Simulation summary

Calculations on BiSnAu in I4mm, no. 107 with DFT-LDA yield an E_form of 0.0 eV atom⁻¹.
With DFT (PBEsol), we obtain for Ge2Bi2Te5 in P1 a volume per atom of 31 Å³ per atom.
Calculations on BiCoRh₂ in I4/mmm, no. 139 (120° magnetic spiral) with DFT-LDA yield a D(E) averaged from about 0.4 eV below to about 0.4 eV above EF of 1.118 states/eV per atom, a max. atomic spin moment ms of 1.480 Bohr magnetons and an energy relative to the state initialized with parallel spins of 64.18 meV per Co atom.
With TPSS, we obtain for KNbO3 in P4mm (remark: doubtful) a harmonic mean of the directional hole effective masses of 1.495 m_0.
With DFT (PBEsol), we obtain for Fe3ZnGe2 in P6/mmm a D(E) averaged from about 0.2 eV below to about 0.2 eV above EF of 0.570 states/eV per atom, a spin polarization P close to the Fermi level of -34.41 %, a max. atomic spin moment ms of 1.647 Bohr magnetons, a spin-orbit-induced magnetic anisotropy energy (positive for an easy axis) of 0.088 meV per atom, a magneto-crystalline anisotropy energy (MAE) per volume (positive values favour an easy axis) of 1.017 MJ/m³ and an orbital moment of the most magnetic element of 0.057 Bohr magnetons.
Calculations on SnCu₂BaGe in I4mm, no. 107 (ε_biax = +1.2% in the (001) plane) with mBEEF yield a D(E) averaged from about 0.2 eV below to about 0.2 eV above EF of 0.394 states/eV per atom.
Calculations on Ga₂Cu₃Pt₃ in Pmmm, no. 47 with BEEF-vdW yield a volume per atom of 14 Å³ per atom.
Calculations on CdPb₄Te₅ in P6̄m2, no. 187 with GW (G0W0@r2SCAN) yield a calculated Eg^dir of 1.195 eV.
With G0W0+BSE, we obtain for Bi2Si2O7 in C2/m (+1% biaxial strain in the (001) plane, other dimensions held) a n_BSE(589 nm) of 2.071.
With PET-OMat-S (machine-learned potential), we obtain for FeSc₄ in I4/m, no. 87 (uniaxially strained by +1.5% along [001]) a volume per atom of 21 Å³ per atom.
With r2SCAN+rVV10, we obtain for FeCo₃Se₄S₄ in C2/m, no. 12 a volume per atom of 17 Å³ per atom.
Calculations on Hg₃MgS₄ in R3m, no. 160 (ε_biax = +2.4% in the (0001) plane) with MS0 yield an elastic strain energy of 8.905 meV per atom and an average in-plane normal stress (+ tensile, − compressive) of 2.396 GPa.